compound, space group, case, method, smallest principal value of ħω_p [eV], "ωp,mid/ωp,max (principal values)", photon-energy span of the optically clear window above the lowest-lying plasmon mode [eV], 532 nm reflectivity [%], Q_LSP (−ε′/ε″) at 532 nm, CIELAB L*
SrCa8P, P-3m1, "wavelength: 532, thickness: 10", DFT (PBEsol), 2.10, 1, 0.00, 56, 1.02, 80